Computed values

Compound & Case & Theory & Remark & Result \\
\hline
Se vacancy with added 2 F near the interface of amorphous Al2O3 on monolayer WSe2 & 1.6 Å from interface 1 in monolayer WSe$_{2}$ & HSE06+D3(BJ) & one site in one model; a metastable level; the passivant doesn't stay bonded at the defect; this method missed its lab check & energy separation from the monolayer WSe$_{2}$ VBM up to the (-2/-3) transition level 1.53 eV \\
polar Pca2₁ ZrO$_{2}$ with anion-site N at 3.12% and charge-compensating O vacancies at 1.56% of the O sites & constrained to polar-phase (001) (ε$_{biaxial}$ = 0%), own most stable orientation, Zr$_{32}$O$_{61}$N$_{2}$ per cell & PBEsol & not checked against measurements & smallest pseudocubic lattice constant 5.054 Å; intermediate pseudocubic lattice parameter 5.089 Å; largest of the three pseudocubic cell lengths 5.252 Å \\
β-Si$_{3}$N$_{4}$(0001) surface terminated with 6.0 OH and 6.0 NH per nm² & band of the antisymmetric Si-N stretch of NH bonded to two Si (mixed with the bend of OH bonded to Si; one mode per cell) at the reacting site after the step O-H* + HfCl4 → O-HfCl3* + HCl, computational cell 1.5 nm² in area & r²SCAN+rVV10 & not checked against measurements; the product may have lower forms & infrared band strength per cell for out-of-plane polarisation 5.0 km/mol \\
surface reaction SiH$_{3}$Cl* → SiH$_{2}$Cl* + H* on silicon-terminated NiSi$_{2}$(111) precovered with 1.7 PF$_{3}$/nm² & slab area 1.15 × 10⁻¹⁴ cm² per cell & r²SCAN+rVV10//rev-vdW-DF2 & not checked against measurements; an adsorbed state may be short-lived & ΔE of reaction with adsorbates at infinite separation -1.08 eV \\